At the HSE level, SrPdAg in P-6m2 (remark: doubtful: it includes the strain energy of another functional's geometry) shows a heat of formation of -0.4 eV atom⁻¹.

According to GGA-PBEsol, cubic dicobalt silicide (Co2Si) in Fm-3m has a mean density of states in a window of roughly ±0.2 eV centred on EF of 1.442 states/eV per atom, a Fermi velocity averaged over the Fermi surface of 2.985 10⁵ m/s, a DOS spin polarization near EF of -36.31 % and a highest spin moment of any atom of 0.264 μB.

At the GGA-PBEsol level, trigonal KNaSbH in P3m1 shows an atomic volume of 28 Å³/atom.

According to mBEEF, tetragonal caesium aluminate (CsAlO2) in I-42d (using the RbAlO2 cell parameters) has a calculated min. direct gap of 6.254 eV.

At the r²SCAN+D3(BJ) level, orthorhombic CdY2O4 in Cmcm shows an εs of 27.

According to r²SCAN+rVV10, hexagonal MgCo6P4 in P-6m2 has a heat of formation of -0.6 eV atom⁻¹.

According to r²SCAN+D3(BJ), monoclinic CaClI in C2/m (P = 1 GPa) has a lowest zone-center optical phonon frequency (negative if imaginary) of 42.73 1/cm.

At the HSE level, rhombohedral Ba2BiSbO6 in R-3 (using the Sr2BiSbO6 cell parameters) shows a calculated E_gap of 3.1 eV.

According to HSE12s+SOC, tetragonal Y4AgCd in P4/mmm has a calculated E_gap of 0.0 eV.

According to DFT-LDA, MgHfRuCu in F-43m has a mean density of states in a window of roughly ±0.2 eV centred on EF of 0.601 states/eV per atom and a Fermi velocity averaged over the Fermi surface of 4.861 10⁵ m/s.

According to GGA-PBEsol, Ba3FeBi2O9 in P-3m1 (remark: without LO-TO splitting) has a highest Γ-point phonon frequency of 529 1/cm.

According to SOGGA, double perovskite strontium aluminum niobate has a heat of formation of -3.1 eV atom⁻¹.

At the r²SCAN level, rhombohedral CdLuAsS in R3m (using the CdInAsS cell parameters) (remark: without LO-TO splitting) shows a highest Γ-point phonon frequency of 305 1/cm.

According to r²SCAN, tetragonal LiAgGa2S4 in I-4 has a volumetric mass density of 3.822 g cm⁻³, a mean NN distance of 2.337 Å, a lattice parameter a of 5.672 Å, a c of 10.33 Å and an average S-site bond length (4 nearest neighbors) of 2.390 Å.

At the r²SCAN level, monoclinic Ca4Zn2NiRu3 in Cm shows a calculated E_gap of 0.0 eV.

At the r²SCAN+rVV10 level, V2Mn3Al in P4/mmm (remark: doubtful) shows a heat of formation of -0.3 eV atom⁻¹.

At the GGA-PBEsol level, Pb3MgS2Se2 in R3m shows a bulk modulus B0 of 60 GPa.

According to r²SCAN, SrGaAs in P3m1 has a lowest zone-center optical phonon frequency (negative if imaginary) of 118.0 1/cm, an average κL at 300 K of 5.261 W/(m K), a κL (⊥ c, 300 K) of 5.611 W/(m K), a κL,c(300 K) of 4.562 W/(m K) and an average κL at 300 K (isotopically pure) of 5.281 W/(m K).

At the HISS level, orthorhombic WMoIrRh in Pmmm shows a mean density of states in a window of roughly ±0.2 eV centred on EF of 0.330 states/eV per atom and a Fermi velocity averaged over the Fermi surface of 9.326 10⁵ m/s.

According to vdW-DF-cx, monoclinic CaMgPO4F in C2/c has a calculated min. direct gap of 5.863 eV.

At the r²SCAN+D4 level, tetragonal In4BiSb2Se in I-42m (under biaxial strain of +2% in the (100) plane) shows a mean density of states in a window of roughly ±0.2 eV centred on EF of 0.258 states/eV per atom, a strain energy of 3.537 meV atom⁻¹ and a mean in-plane stress σ∥ (positive = tensile) of 0.788 GPa.

At the rVV10 level, monoclinic VZnBr4 in C2/m (remark: not the ground state) shows a bulk modulus B0 of 26 GPa.

In experiments on La2O3 (P-3m1), the formation enthalpy is -428.5 kcal/mol (298 K). At the r²SCAN level, hexagonal La2O3 in P-3m1 shows a heat of formation of -3.7 eV atom⁻¹.

According to r²SCAN, InGa3N4 in P-43m has a Γ-point frequency of the computational cell's topmost phonon branch of 668.2 1/cm and an excess enthalpy over a mechanical mixture of F-43m GaN and F-43m InN of 45.60 meV atom⁻¹.

According to GGA-PBEsol, delafossite YCuO2 in R-3m (under biaxial strain of +2.4% in the (0001) plane) has a strain along the (0001) plane normal of -1.555 %.

According to PET-OMat-S (machine-learned potential), LiZnSBr in P3m1 (remark: without LO-TO splitting) has a highest Γ-point phonon frequency of 375 1/cm.

According to HSE, SrO2 in C2/c (at 10 GPa) has a calculated E_gap of 4.5 eV.

At the GGA-PBEsol level, monoclinic In2B2AsBi3 in C2 shows an atomic volume of 25 Å³/atom.

At the r²SCAN+D4 level, Sr4As2ClBr in P2/m (-1% biaxial strain in the (100) plane) shows an average high-frequency dielectric constant of 5.078 and an orientationally averaged refractive index in the long-wavelength limit of 2.253.

At the WC level, ScNiBi in F-43m (on the lattice of YNiBi) shows a magnetic moment of 0.0 Bohr magnetons per atom.

According to GGA-PBEsol, Sr2Mg2SiGe in Pmc21 has a heat of formation of -0.5 eV atom⁻¹.

According to HISS+SOC, trigonal Ga3PAs2 in P3m1 has a calculated E_gap of 2.0 eV.